Formula, System, Theory, Remark, "log10 of net reaction events per site per second at 150 °C, disregarding competing reactions", "log10 of net reaction events per site per second at 250 °C, disregarding competing reactions", "log10 of net reaction events per site per second at 350 °C, disregarding competing reactions", "log10 of net reaction events per site per second at 450 °C, disregarding competing reactions"
a-HfO2 with an OH site density of 6.7 sites/nm², "reaction OH* + nPrCOOH → C4H7O2* + H2O (nPrCOOH = butanoic acid), 1.19 nm² cell, gas at 10 Pa", transition-state theory on r2SCAN+rVV10, this method missed its lab check on sticking probabilities; an upper limit; no saddle was found; one patch of a glass that a learned potential made; other bonds change too; with estimated vibrations, 4.4, 4.4, 4.3, 4.3